First-principles data

formula & space group & theory & result \\
\hline
C11H14N2O2 & C2/c & r2SCAN+rVV10 & quadrupole coupling size (N) 3.80 MHz; highest NQR line (N) 2.89 MHz \\
ScTiB₄ & P6/mmm & DFT (r2SCAN) & quadrupole coupling size (Ti) 8.60 MHz; highest NQR line (Ti) 1.84 MHz; field gradient Vzz (B) 0.41 ×10²¹ V/m²; field gradient's asymmetry (B) 0.00; quadrupole coupling size (B) 0.402 MHz; highest NQR line (B) 0.201 MHz \\